Computed values

With r²SCAN, we obtain for Ni4Cu3Al(1 0 0) [I4/mmm] (9.0 Å film) a surface energy σ of 2.18 J/m2.
Calculations on tetragonal GeO2(1 0 0) (4.4 Å film) with MACE-MPA-0 (machine-learned potential) yield a surface energy σ of 0.84 J/m2.
With PBEsol, we obtain for the (100) surface of Ga3N2P [Imm2] (6.8 Å film) a surface energy σ of 1.07 J/m2.
With PBEsol, we obtain for TaMoN2(11-20) [P-3m1] (7.2 Å film) a surface energy σ of 2.83 J/m2.
With LDA, we obtain for SrMgPdSi2(1 0 0) [I-4m2] (6.3 Å film) (remark: doubtful: it includes the strain energy of another functional's geometry) a surface energy σ of 1.33 J/m2.
With MS2, we obtain for GaAlPAs(11-20) [P3m1] (7.8 Å film) (remark: doubtful: it includes the strain energy of another functional's geometry) a surface energy σ of 0.77 J/m2.
With PET-OMat-S (machine-learned potential), we obtain for LaNiAgSi2(1 0 0) [P4/nmm] (8.3 Å film) a surface energy σ of 1.25 J/m2.
With PET-OMat-S (machine-learned potential), we obtain for the (11-20) surface of Mg2Cd3S4Te [R3m] (6.3 Å film) a surface energy σ of 0.37 J/m2.
Calculations on K2CdSnS4(0 0 1) [I-42m] (10.1 Å film) with SevenNet-l3i5 (machine-learned potential) yield a surface energy σ of 0.56 J/m2.
With r2SCAN+SOC, we obtain for the (101) surface of Zr2TiZn3 [P4/mmm] (12.2 Å film) a surface energy σ of 2.07 J/m2.
With r2SCAN+SOC, we obtain for the (001) surface of Pd4As [P-421c] (11.3 Å film) (remark: doubtful: it includes the strain energy of another functional's geometry) a surface energy σ of 1.54 J/m2.
With r²SCAN, we obtain for MgLa3Al(0 0 1) [Cmcm] (5.4 Å film) a surface energy σ of 0.78 J/m2.
With HISS, we obtain for Ca4YIn5(1 1 0) [P4/mmm] (5.4 Å film) (remark: doubtful: it includes the strain energy of another functional's geometry) a surface energy σ of 0.74 J/m2.
With PBEsol, we obtain for the (110) surface of Sc4FeGa [C2/c] (12.5 Å film) a surface energy σ of 1.18 J/m2.
Calculations on LiSrP(11-20) [P63/mmc] (6.5 Å film) with HSE06 yield a surface energy σ of 0.98 J/m2.
With r2SCAN+D3(BJ), we obtain for the (11-20) surface of Ga5NP3As [R3m] (3.8 Å film) a surface energy σ of 0.61 J/m2.
Calculations on Ir2RhAl8(0 0 1) [Immm] (11.4 Å film) with LDA (remark: doubtful: it includes the strain energy of another functional's geometry) yield a surface energy σ of 2.03 J/m2.
With PBEsol, we obtain for BaAl2Ti2O8(10-11) [P-3] (4.1 Å film) a surface energy σ of 0.80 J/m2.
Calculations on Mg2In5Bi(1 0 0) [Pbam] (16.9 Å film) with HSE06 (remark: doubtful: it includes the strain energy of another functional's geometry) yield a surface energy σ of 0.37 J/m2.
With r2SCAN+rVV10, we obtain for MnAuAg(1 1 0) [I4mm] (4.7 Å film) a surface energy σ of 1.28 J/m2.
With optB88-vdW, we obtain for the (10-11) surface of Y4Rh2Au [R-3m] (12.4 Å film) (remark: doubtful: it includes the strain energy of another functional's geometry) a surface energy σ of 1.46 J/m2.
With BLYP, we obtain for Ca2WO5(0 0 1) [C2] (10.7 Å film) (remark: doubtful: it includes the strain energy of another functional's geometry) a surface energy σ of 0.61 J/m2.
Calculations on the (001) surface of RuRh2 [I4/mmm] (17.0 Å film) with LDA (remark: doubtful: it includes the strain energy of another functional's geometry) yield a surface energy σ of 2.86 J/m2.
With HSE12s, we obtain for Au2Cu3InSn6(11-20) [R-3] (7.5 Å film) (remark: doubtful: it includes the strain energy of another functional's geometry) a surface energy σ of 0.61 J/m2.
With PBEsol, we obtain for the (110) surface of AcSCl [F-43m] (22.1 Å film) a surface energy σ of 0.50 J/m2.
With PBEsol, we obtain for Sr6Zn5Al(0 1 0) [Cmmm] (16.2 Å film) a surface energy σ of 0.58 J/m2.
Calculations on PtAl3(1 1 0) [Pnma] (7.6 Å film) with LDA (remark: doubtful: it includes the strain energy of another functional's geometry) yield a surface energy σ of 1.37 J/m2.
With PET-OMat-S (machine-learned potential), we obtain for Hf4NiGe(1 0 0) [I422] (12.9 Å film) a surface energy σ of 1.94 J/m2.
With r2SCAN+D3(BJ), we obtain for CaYPd4Al2(11-20) [P-6m2] (4.3 Å film) a surface energy σ of 1.50 J/m2.
With HSEsol, we obtain for Zr2VCo3(10-10) [P63/mmc] (13.0 Å film) (remark: doubtful: it includes the strain energy of another functional's geometry) a surface energy σ of 2.62 J/m2.
Calculations on the (11-20) surface of ZrNiAuAl [P-3m1] (10.6 Å film) with LDA (remark: doubtful: it includes the strain energy of another functional's geometry) yield a surface energy σ of 2.13 J/m2.
With r2SCAN+D3(BJ), we obtain for MgYAuCu(1 1 0) [F-43m] (7.1 Å film) a surface energy σ of 1.33 J/m2.